First-principles data

## CaPbZr2O6 (space group P4mm)
DFT (PBEsol) results
mass per unit volume: 6.137 g/cm³
average nearest-neighbor distance: 2.113 angstrom
lattice constant a: 4.079 angstrom
c: 8.550 angstrom
mean distance d_avg of the 6 nearest atoms from the Zr site: 2.094 angstrom

## Ga2AlBP4 (space group Cm)
DFT (r2SCAN) results
mass per unit volume: 3.481 g/cm³
average nearest-neighbor distance: 2.173 angstrom
lattice constant a: 12.24 angstrom
lattice parameter b: 3.683 angstrom
c: 6.463 angstrom
β angle of the conventional unit cell: 99.48 degrees

## PdAuIn₈ (space group C222)
DFT (PBEsol) results
mass per unit volume: 8.569 g/cm³
average nearest-neighbor distance: 2.772 angstrom
lattice constant a: 6.251 angstrom
lattice parameter b: 12.07 angstrom
c: 6.276 angstrom
mean distance d_avg of the 4 nearest atoms from the In site: 2.939 angstrom

## NiBi2SiO6 (space group R3)
DFT (PBEsol) results
remark: doubtful
mass per unit volume: 8.962 g/cm³

## Cr3Ge (space group Pm-3n)
DFT (PBEsol) results
mass per unit volume: 8.177 g/cm³
average nearest-neighbor distance: 2.331 angstrom
lattice constant a: 4.528 angstrom
mean distance d_avg of the 12 nearest atoms from the Ge site: 2.531 angstrom
measured: density = 7.28 g/cm³ (cubic), a = 4.625 Å (A15)

## AuYSe₂ (space group P3m1)
DFT (PBEsol) results
mass per unit volume: 7.081 g/cm³
average nearest-neighbor distance: 2.674 angstrom
lattice constant a: 4.497 angstrom
c: 5.943 angstrom
mean distance d_avg of the 4 nearest atoms from the Y site: 2.723 angstrom

## La2S2Se (space group P-3m1)
PBE+D3(BJ) results
mass per unit volume: 3.777 g/cm³
average nearest-neighbor distance: 2.745 angstrom
lattice constant a: 4.592 angstrom
c: 10.13 angstrom
mean distance d_avg of the 4 nearest atoms from the La site: 2.766 angstrom

## SiC (space group Pmma)
DFT (PBE) results
mass per unit volume: 3.017 g/cm³
average nearest-neighbor distance: 1.862 angstrom
lattice constant a: 2.823 angstrom
lattice parameter b: 2.584 angstrom
c: 12.10 angstrom
mean distance d_avg of the 4 nearest atoms from the C site: 1.666 angstrom
measured: SiC (4-layer polytype, P63mc): density = 3.21 g/cm³ (ceramic, sintered, mixed 4H/6H, powder with 0.6 wt% O)

## V3Re7 (space group P3m1)
DFT (r2SCAN) results
mass per unit volume: 16.72 g/cm³
average nearest-neighbor distance: 2.674 angstrom
lattice constant a: 2.754 angstrom
c: 22.02 angstrom
mean distance d_avg of the 12 nearest atoms from the V site: 2.720 angstrom

## LaAlO₃ (space group P3m1)
DFT (PBE) results
mass per unit volume: 5.158 g/cm³
average nearest-neighbor distance: 2.039 angstrom
lattice constant a: 3.535 angstrom
c: 6.363 angstrom
mean distance d_avg of the 4 nearest atoms from the Al site: 1.979 angstrom
measured: LaAlO3 (pseudocubic perovskite, R-3c): density = 6.51 g/cm³ (single crystal, 298 K)

## ZnLaYO₄ (space group I4mm)
DFT (PBE) results
mass per unit volume: 6.304 g/cm³
average nearest-neighbor distance: 2.086 angstrom
lattice constant a: 3.906 angstrom
c: 12.34 angstrom
mean distance d_avg of the 6 nearest atoms from the Zn site: 2.066 angstrom

## In₃As₂Sb (space group I4̄m2)
DFT (PBEsol) results
mass per unit volume: 5.623 g/cm³
average nearest-neighbor distance: 2.681 angstrom
lattice constant a: 4.418 angstrom
c: 18.64 angstrom
mean distance d_avg of the 4 nearest atoms from the In site: 2.702 angstrom